IrLaGe3 in I4mm, No. 107, r2SCAN-relaxed structure / HSE06 + Boltzmann transport with a constant mean free path (remark: the same calculation in r2SCAN missed its lab check) / apparent carrier density from the size of the mean Hall coefficient at 295 K 3.04 ×10²² cm⁻³ / Hall mobility at 295 K per nm of mean free path 0.905 cm²/(V s)